formula, space group, system, theory, remark, result
Ir(acac) adsorbed on Ir(111), -, acac: acetylacetonate, rev-vdW-DF2, -, longest C-O bond length in the adsorbate 1.36 Å
an O vacancy near the interface of nitrided SiO2 on the polar faces of 4H-SiC, -, "0.9 Å into the amorphous SiO2 from interface 1, the Si face, (0001), of 4H-SiC against nitrided SiO2, at a site bonded to 2 Si", HSE06, one site in one model; a metastable level; this method missed its lab check, vertical transition level for charge +2 to +1 above the VBM of 4H-SiC 1.77 eV; reorganisation energy released in charge state +1 after vertical charge transition from +2 1.31 eV; mass-weighted distortion ΔQ (+2/+1) 4.6 amu^½ Å
(10-10) surface of AlN with one NH₂ group bound to each outermost aluminum atom and one hydrogen atom to each outermost nitrogen atom, -, "W atom (in F5W; bonded to 5 F, and to N of the surface) of the adsorbed product of the step N-H* + WF6 → N-WF5* + HF, coverage 1.08 per nm²", r²SCAN on r²SCAN+rVV10 geometries, "the product may have lower forms; less sure, as electrons probably drifted into a level that the hole pulls down", q_Bader(W) with the core hole (hole charge included) 2.93 e; extra electrons in the adsorbate's Bader volumes with the core hole relative to the ground state (overestimate of charge transfer) 0.62
a-In-Zn-O (In:Zn = 1:3) containing an H_i defect, -, mean over sites, DD-PBE0, "a learned potential made the glass; not checked against measurements; some of its traps are shallow in r2SCAN, and may ionise in a larger cell", energy of a hydroxyl with two nearby trapped electrons relative to the hydride in charge state -1 -0.12 eV
gaseous H2SO4, -, name: sulfuric acid, B2GP-PLYP-D3(BJ)//ωB97X-D3(BJ), -, IP_vert 12.47 eV; AIE 11.42 eV
zinc oxide (ZnO), -, vanadium on the Zn site, r²SCAN with HSE06 band edges, less sure for a partly filled d or f shell; an unsure finite-size correction; the host's gap may be too narrow; this method missed its lab check, E(2+/3+) - E_VBM 1.01 eV; E_CBM - E(2+/3+) 1.54 eV
"Si(100)-(2×1), with one Cl on each dimer atom", -, "B2H6 adsorbed, 1.18 nm² cell", rev-vdW-DF2//r²SCAN+rVV10, not checked against measurements, E_ads of the molecule (negative = bound) -0.17 eV
bare Mo(110), -, "reaction [CH3O3S]* + Mo(CO)6 → [CH3O3S]Mo(CO)5* + CO at a full inhibitor layer of methanesulfonic acid (bound by MeSO3H → CH3SO3* + ½ H2; 5.9 per nm²), less one molecule per cell,, 1.54 nm² cell", optB88-vdW//r²SCAN+rVV10, not checked against measurements; the reference layer relaxed to a lower form, "transition-state energy relative to the separated reactants 0.55 eV; activation energy from the adsorbed state 1.15 eV; reaction energy to the adsorbed products, relative to the separated reactants 0.15 eV; net reaction energy with reactants and products at infinite separation 0.35 eV"
pristine TiN(100), -, "reaction Ru(EtCp)(dmpd) → Ru(EtCp)* + dmpd* (Ru(EtCp)(dmpd) = (2,4-dimethylpentadienyl)(ethylcyclopentadienyl)ruthenium) at a full inhibitor layer of 3-hexyne (bound by hexyne → C6H9* + ½ H2; 2.8 per nm²), 1.78 nm² cell, gas at 10 Pa", transition-state theory on optB88-vdW//r²SCAN+rVV10, "not checked against measurements; from a constrained structure, not a true saddle; with estimated vibrations", decadic logarithm of the rate coefficient in s⁻¹ for reaction out of the adsorbed state at 250 °C -37.8
Ru_4 cluster supported on a WS₂ monolayer, -, lowest flat-lying form, r²SCAN+rVV10, -, "smallest Ru-Ru separation within the cluster 2.23 Å; distance to the nearest surface S atom 2.13 Å; Σq_Bader over the cluster atoms 0.78 e; μ_spin(cluster), Hirshfeld 1.9 μB; adhesion energy relative to the free cluster frozen in its supported geometry (positive = bound) 5.02 eV"
ordered Hf₀.₅Zr₀.₅O₂, Cmmm, interstitial Ta (Taᵢ), HSE06, a lower state may be missing; a further charge may be stable; this method missed its lab check, highest stable charge state 5 e
ceria (cerium dioxide), -, W on the Ce site (WCe), HSE06, "spin-orbit coupling matters here, and is left out; less sure for a partly filled d or f shell; r2SCAN misplaces the host's 4f levels; the host's gap may be too narrow", E(+/2+) - E_VBM 3.05 eV; E_CBM - E(+/2+) 0.58 eV